Calculated properties

| Compound | Symmetry | Functional | Formation energy per atom [eV/atom] |
|---|---|---|---|
| TiCoAl2 | Cmcm | DFT (r2SCAN) | -0.42 |